Calculated properties

DFT (r2SCAN) predicts that Fe₂CoCu [#123] has a bulk modulus of 175 GPa.

r2SCAN+U gives NiInO₃ [#63] a bulk modulus of 179 GPa.